TiCoSn [F-43m] by vdW-DF-cx → spin magnetic moment μ_S on the titanium atom 0.00 μ_B, spin magnetic moment μ_S on the cobalt atom 0.00 μ_B
Ti5Ge3 [P63/mcm] by BLYP → spin magnetic moment μ_S on the titanium atom 0.00 μ_B
B19 PdTi by OFR2 → spin magnetic moment μ_S on the titanium atom 0.00 μ_B
α-PtTi by vdW-DF3-opt2 → spin magnetic moment μ_S on the titanium atom 0.00 μ_B
L21 InTiPd2 by revPBE → spin magnetic moment μ_S on the titanium atom 0.00 μ_B
beta-Ti3Au [Pm-3n] by rev-vdW-DF2 → spin magnetic moment μ_S on the titanium atom 0.00 μ_B
D88 pentatitanium trisilicide by BLYP → spin magnetic moment μ_S on the titanium atom 0.00 μ_B
rhombohedral titanous fluoride by rev-vdW-DF2 → spin magnetic moment μ_S on the titanium atom 0.72 μ_B
B2 CoTi by DFT-HSE06 → spin magnetic moment μ_S on the titanium atom 0.52 μ_B, spin magnetic moment μ_S on the cobalt atom 1.79 μ_B
TiMn2 [P63/mmc] by LAK → spin magnetic moment μ_S on the titanium atom 0.63 μ_B, spin magnetic moment μ_S on the manganese atom 3.47 μ_B
GaTi2 [P63/mmc] by LAK → spin magnetic moment μ_S on the titanium atom 1.25 μ_B
TiOCl [Pmmn] by r²SCAN+D4 → spin magnetic moment μ_S on the titanium atom 0.65 μ_B